First-principles data

Mg₄GeP₄ in P4̄3m; r2SCAN; E_f -0.33 eV/atom
ZnScSe in P4/nmm; r2SCAN; E_f -1.05 eV/atom
YZr6NbN8 in Fm-3m; PBEsol; E_f -1.84 eV/atom
CsPt₁₀As₃ in Amm2; r2SCAN; E_f -0.27 eV/atom
HfTeS in P2/m; r²SCAN+rVV10; E_f -1.39 eV/atom
W5Be2Si in I4/mcm; r2SCAN; E_f -0.19 eV/atom
Fe₂CoPt in P4/mmm; r2SCAN; E_f -0.22 eV/atom
Zr₅RuSb₃ in P6₃/mcm; r2SCAN; E_f -0.72 eV/atom